When ordered Mg0.75Cd0.25O (No. 47) is calculated with PET-OMat-S+D3(BJ) (machine-learned potential), the orientation-averaged phonon thermal conductivity at 300 K is 7.878 W/m·K and the mean κ_lat of the monoisotopic crystal at T = 300 K is 8.019 W/m·K.
When ordered GaSb0.875As0.125 (No. 216) is calculated with PBEsol, the orientation-averaged phonon thermal conductivity at 300 K is 19.84 W/m·K and the mean κ_lat of the monoisotopic crystal at T = 300 K is 20.16 W/m·K.
We ran PET-OMat-S (machine-learned potential) on Al2InP2Sb (No. 119) (at 4 GPa) and found that its orientation-averaged phonon thermal conductivity at 300 K is 21.63 W/m·K, its phonon thermal conductivity perpendicular to the c-axis at 300 K is 24.85 W/m·K and its mean κ_lat of the monoisotopic crystal at T = 300 K is 21.81 W/m·K.
We ran PET-MAD-S 1.6 (machine-learned potential) on B2PAs (P-4m2) (+3% shear strain between [100] and [001]) and found that its orientation-averaged phonon thermal conductivity at 300 K is 355.9 W/m·K, its phonon thermal conductivity perpendicular to the c-axis at 300 K is 380.7 W/m·K, its lattice contribution to the c-axis thermal conductivity at 300 K is 306.5 W/m·K and its mean κ_lat of the monoisotopic crystal at T = 300 K is 375.2 W/m·K.
We ran PET-OMat-S (machine-learned potential) on zinc disulfide (ZnS2) (No. 205) and found that its orientation-averaged phonon thermal conductivity at 300 K is 2.157 W/m·K and its mean κ_lat of the monoisotopic crystal at T = 300 K is 2.166 W/m·K.
We ran r2SCAN on MgZnO2 (P4/mmm) (+3% uniaxial strain along [110]) and found that its orientation-averaged phonon thermal conductivity at 300 K is 14.62 W/m·K, its phonon thermal conductivity perpendicular to the c-axis at 300 K is 14.90 W/m·K and its mean κ_lat of the monoisotopic crystal at T = 300 K is 14.93 W/m·K.
We ran r2SCAN on Mg3ZnO4 (Pmmm) (at 8 GPa) and found that its orientation-averaged phonon thermal conductivity at 300 K is 29.77 W/m·K and its mean κ_lat of the monoisotopic crystal at T = 300 K is 31.32 W/m·K.
When Al5BN6 (P31m) (+3% uniaxial strain along [0001]) is calculated with PET-OMat-S+D3(BJ) (machine-learned potential), the orientation-averaged phonon thermal conductivity at 300 K is 105.6 W/m·K, the phonon thermal conductivity perpendicular to the c-axis at 300 K is 105.3 W/m·K, the lattice contribution to the c-axis thermal conductivity at 300 K is 106.2 W/m·K and the mean κ_lat of the monoisotopic crystal at T = 300 K is 106.2 W/m·K.
We ran PET-OMAD-S+D3(BJ) (machine-learned potential) on InVO4 (Cmcm) and found that its orientation-averaged phonon thermal conductivity at 300 K is 10.37 W/m·K and its mean κ_lat of the monoisotopic crystal at T = 300 K is 10.38 W/m·K.
We ran r2SCAN on GaAlCu2O4 (No. 164) (1 + 1 superlattice) and found that its orientation-averaged phonon thermal conductivity at 300 K is 38.59 W/m·K, its phonon thermal conductivity perpendicular to the c-axis at 300 K is 32.66 W/m·K and its mean κ_lat of the monoisotopic crystal at T = 300 K is 39.23 W/m·K.
When strontium selenide (SrSe) (No. 194) is calculated with PET-OMAD-S+D3(BJ) (machine-learned potential), the orientation-averaged phonon thermal conductivity at 300 K is 7.055 W/m·K, the phonon thermal conductivity perpendicular to the c-axis at 300 K is 6.753 W/m·K, the lattice contribution to the c-axis thermal conductivity at 300 K is 7.660 W/m·K and the mean κ_lat of the monoisotopic crystal at T = 300 K is 7.281 W/m·K.
When SnGe2 (No. 164) is calculated with PET-MAD-S 1.6 (machine-learned potential) (remark: metallic, and in good metals electrons carry most of the heat; the lattice part leaves out scattering by electrons, so may be too high), the orientation-averaged phonon thermal conductivity at 300 K is 18.87 W/m·K, the phonon thermal conductivity perpendicular to the c-axis at 300 K is 20.22 W/m·K, the lattice contribution to the c-axis thermal conductivity at 300 K is 16.19 W/m·K and the mean κ_lat of the monoisotopic crystal at T = 300 K is 20.32 W/m·K.